{"formula": "ordered Sn3Te0.5Se0.5", "sg": "Pmmm", "case": "1 + 1 superlattice", "xc": "PBEsol", "remark": "doubtful", "DOS near EF (about ±0.4 eV) [states/eV per atom]": 0.457}
{"formula": "pyrite-type RuO2", "xc": "optB88-vdW", "DOS near EF (about ±0.4 eV) [states/eV per atom]": 0.549}
{"formula": "L12 Pt3Sn", "sg": "Pm-3m", "xc": "AM05", "DOS near EF (about ±0.4 eV) [states/eV per atom]": 0.344}
{"formula": "DyH3", "sg": "P63/mmc", "xc": "WC", "DOS near EF (about ±0.4 eV) [states/eV per atom]": 1.160, "degree of spin polarisation around EF [%]": -96.10, "largest atomic spin magnetic moment [μ_B]": 4.876}
{"formula": "ordered NbTiMo0.5W0.5Co", "sg": "Pma2", "case": "2 + 2 superlattice", "xc": "LDA", "DOS near EF (about ±0.4 eV) [states/eV per atom]": 0.931}
{"formula": "Zr3Ta3Ir2", "sg": "R32", "xc": "WC", "DOS near EF (about ±0.4 eV) [states/eV per atom]": 0.828}
{"formula": "IrGa", "sg": "Pnma", "xc": "LAK", "DOS near EF (about ±0.4 eV) [states/eV per atom]": 0.473}
{"formula": "CaLaTeSe", "sg": "P4/mmm", "case": "1 + 1 superlattice", "xc": "r2SCAN+SOC", "DOS near EF (about ±0.4 eV) [states/eV per atom]": 0.380}
{"formula": "Ti4SnSb", "sg": "P-6m2", "case": "1 + 1 superlattice", "xc": "r2SCAN-L", "DOS near EF (about ±0.4 eV) [states/eV per atom]": 1.047}
{"formula": "yuanjiangite (AuSn)", "xc": "r2SCAN", "DOS near EF (about ±0.4 eV) [states/eV per atom]": 0.325, "Voigt–Reuss–Hill shear modulus [GPa]": 22.74, "Hill-averaged Young's modulus [GPa]": 62.66, "second-order elastic constant C11 [GPa]": 108.3, "second-order elastic constant C12 [GPa]": 78.38, "second-order elastic constant C13 [GPa]": 61.52, "measured": "Young's modulus 87 GPa (δ, bulk specimen, nanoindentation)"}
{"formula": "TaPtSe3Te", "sg": "P3m1", "xc": "M11-L", "DOS near EF (about ±0.4 eV) [states/eV per atom]": 0.368}
{"formula": "Ni3Si", "sg": "Pm-3m", "xc": "PBEsol", "DOS near EF (about ±0.4 eV) [states/eV per atom]": 0.627}
{"formula": "CaLaCu2Si4", "sg": "Amm2", "xc": "vdW-DF3-opt2", "DOS near EF (about ±0.4 eV) [states/eV per atom]": 0.317}
{"formula": "Ti2Ni", "sg": "I4/mmm", "xc": "r2SCAN", "DOS near EF (about ±0.4 eV) [states/eV per atom]": 0.811}
{"formula": "NbVTe4", "sg": "P-3m1", "case": "4 + 4 superlattice", "xc": "rev-vdW-DF2", "DOS near EF (about ±0.4 eV) [states/eV per atom]": 0.756, "degree of spin polarisation around EF [%]": 16.67, "largest atomic spin magnetic moment [μ_B]": 0.878}
{"formula": "LaYIr2Zn", "sg": "Pmmm", "case": "1 + 1 superlattice", "xc": "r2SCAN", "DOS near EF (about ±0.4 eV) [states/eV per atom]": 0.551}
{"formula": "CaPd2SnSi", "sg": "I4mm", "xc": "HISS", "remark": "doubtful: it relaxed to a cell whose proportions differ from the given one's by over 8%", "DOS near EF (about ±0.4 eV) [states/eV per atom]": 0.375}
{"formula": "Lu3PbC", "sg": "Pm-3m", "xc": "PBEsol", "DOS near EF (about ±0.4 eV) [states/eV per atom]": 0.406}
{"formula": "B2 MgLi", "sg": "Pm-3m", "xc": "LAK", "DOS near EF (about ±0.4 eV) [states/eV per atom]": 0.378}
{"formula": "CoIrNiPtCu6", "sg": "P1", "case": "2 + 2 superlattice", "xc": "PBEsol", "DOS near EF (about ±0.4 eV) [states/eV per atom]": 0.709, "degree of spin polarisation around EF [%]": -25.55, "largest atomic spin magnetic moment [μ_B]": 1.408}
{"formula": "AgAu", "sg": "P4/mmm", "case": "3 + 3 superlattice", "xc": "PBEsol+D3", "DOS near EF (about ±0.4 eV) [states/eV per atom]": 0.284}
{"formula": "YSiGe", "sg": "P2/c", "case": "2 + 2 superlattice", "xc": "PBEsol", "DOS near EF (about ±0.4 eV) [states/eV per atom]": 0.369}
{"formula": "Fe3CuBi2Sb2Te4", "sg": "Pm", "case": "1 + 1 superlattice", "xc": "r2SCAN", "remark": "not the ground state", "DOS near EF (about ±0.4 eV) [states/eV per atom]": 0.438, "degree of spin polarisation around EF [%]": -68.87, "largest atomic spin magnetic moment [μ_B]": 2.968}
{"formula": "NbCuNi", "sg": "Imma", "case": "1 + 1 superlattice", "xc": "HSE06", "DOS near EF (about ±0.4 eV) [states/eV per atom]": 1.017}